Simulation summary

When an O atom (bonded to 1 In, 1 Ga and 2 Zn; 2.13 Å from the defect) at interstitial H (charge -1; as a hydroxyl; nearest metals Ga at 2.4 Å, Ga at 2.4 Å, Zn at 2.6 Å, Ga at 3.2 Å and Ga at 3.3 Å) in a-InGaZnO4 (cooling rate 3 K/ps) is calculated with DFT-r2SCAN (remark: not checked against measurements; a learned potential made the glass; it may ionize in a larger cell; metals trap two of the electrons, and in HSE06 such forms are almost never as stable as charge +1; without the cell's charged background, about 0.2 eV higher per unit of positive charge; with the core hole its sign may differ), the O 1s binding energy shift in the initial-state approximation, relative to the O mean in the pristine film is -0.13 eV and the ΔE_B(O 1s, initial state) with respect to the same site in the defect-free cell is 0.14 eV.
When an O atom (bonded to 2 Ga and 1 Zn; 4.00 Å from the defect) at interstitial H (charge -1; as H on metal; nearest metals Ga at 1.7 Å, Ga at 1.9 Å, Ga at 2.7 Å, Ga at 3.3 Å and Ga at 3.4 Å) in a-Ga-Zn-O (cation ratio Ga:Zn = 5:1) is calculated with DFT-r2SCAN (remark: not checked against measurements; a learned potential made the glass; usually not the lowest form at this charge; without the cell's charged background, about 0.2 eV higher per unit of positive charge; with the core hole its sign may differ), the O 1s binding energy shift in the initial-state approximation, relative to the O mean in the pristine film is 0.03 eV and the ΔE_B(O 1s, initial state) with respect to the same site in the defect-free cell is -0.02 eV.
When an O atom (bonded to 2 In and 1 Ga; 3.16 Å from the defect) at an O vacancy (charge +2; the missing O was bonded to 1 In and 2 Ga; nearest metals Ga at 1.7 Å, In at 2.4 Å, Ga at 2.9 Å, Ga at 3.0 Å and In at 3.4 Å) in amorphous In-Ga-Zn oxide (In:Ga:Zn = 3:2:1) is calculated with DFT-r2SCAN (remark: not checked against measurements; a learned potential made the glass; includes a lasting rearrangement of the glass; without the cell's charged background, about 0.2 eV higher per unit of positive charge; with the core hole its sign may differ), the O 1s binding energy shift in the initial-state approximation, relative to the O mean in the pristine film is 0.13 eV and the ΔE_B(O 1s, initial state) with respect to the same site in the defect-free cell is 0.07 eV.
When an O atom (bonded to 2 Ga and 1 Zn; to 1 Ga and 2 Zn without the defect; 2.75 Å from the defect) at an O vacancy holding one H (charge +1; as H on metal; the missing O was bonded to 2 Ga and 1 Zn; nearest metals Zn at 1.9 Å, Ga at 2.0 Å, Ga at 2.4 Å, Zn at 3.2 Å and Ga at 3.3 Å) in amorphous Ga-Zn oxide (Ga:Zn = 1:2) is calculated with DFT-r2SCAN (remark: not checked against measurements; a learned potential made the glass; without the cell's charged background, about 0.2 eV higher per unit of positive charge; with the core hole its sign may differ), the O 1s binding energy shift in the initial-state approximation, relative to the O mean in the pristine film is 0.16 eV and the ΔE_B(O 1s, initial state) with respect to the same site in the defect-free cell is 0.20 eV.
We ran DFT-r2SCAN on an O atom (bonded to 4 In; 2.70 Å from the defect) at an O vacancy (charge 0; the missing O was bonded to 4 In; nearest metals In at 1.9 Å, In at 1.9 Å, In at 2.3 Å, In at 2.4 Å and In at 3.8 Å) in a-In-Zn-O (cation ratio In:Zn = 5:1) (remark: not checked against measurements; a learned potential made the glass; it may ionize in a larger cell; with the core hole its sign may differ) and found that its O 1s binding energy shift in the initial-state approximation, relative to the O mean in the pristine film is 0.10 eV and its ΔE_B(O 1s, initial state) with respect to the same site in the defect-free cell is 0.12 eV.
We ran DFT-r2SCAN on an O atom (bonded to 3 Zn; to 4 Zn without the defect; 3.65 Å from the defect) at an O vacancy (charge +2; the missing O was bonded to 1 In, 1 Ga and 2 Zn; nearest metals Zn at 2.2 Å, Ga at 2.3 Å, Zn at 2.4 Å, In at 2.6 Å and Zn at 3.4 Å) in amorphous multicomponent oxide with In, Ga and Zn cations in a mole ratio of 2:1:3 (remark: not checked against measurements; a learned potential made the glass; without the cell's charged background, about 0.2 eV higher per unit of positive charge; with the core hole its sign may differ) and found that its O 1s binding energy shift in the initial-state approximation, relative to the O mean in the pristine film is -0.74 eV and its ΔE_B(O 1s, initial state) with respect to the same site in the defect-free cell is -0.61 eV.
We ran DFT-r2SCAN on an O atom (bonded to 2 Ga and 2 Zn; 3.90 Å from the defect) at interstitial H (charge -1; as H on metal; nearest metals In at 1.8 Å, Zn at 1.9 Å, Ga at 2.3 Å, In at 2.6 Å and In at 3.5 Å) in amorphous multicomponent oxide with In, Ga and Zn cations in a mole ratio of 2:3:1 (remark: not checked against measurements; a learned potential made the glass; usually not the lowest form at this charge; includes a lasting rearrangement of the glass; without the cell's charged background, about 0.2 eV higher per unit of positive charge; with the core hole its sign may differ) and found that its O 1s binding energy shift in the initial-state approximation, relative to the O mean in the pristine film is 0.60 eV and its ΔE_B(O 1s, initial state) with respect to the same site in the defect-free cell is -0.06 eV.
We ran DFT-r2SCAN on an O atom (bonded to 2 In and 2 Zn; 3.24 Å from the defect) at an O vacancy holding one H (charge -1; as H on metal; the missing O was bonded to 3 In and 1 Zn; nearest metals Zn at 1.8 Å, In at 1.9 Å, Zn at 2.0 Å, In at 2.8 Å and In at 3.7 Å) in amorphous In-Zn oxide (In:Zn = 1:3) (remark: not checked against measurements; a learned potential made the glass; it may ionize in a larger cell; metals trap two of the electrons, and in HSE06 such forms are almost never as stable as charge +1; includes a lasting rearrangement of the glass; without the cell's charged background, about 0.2 eV higher per unit of positive charge; with the core hole its sign may differ) and found that its O 1s binding energy shift in the initial-state approximation, relative to the O mean in the pristine film is -0.20 eV and its ΔE_B(O 1s, initial state) with respect to the same site in the defect-free cell is -0.05 eV.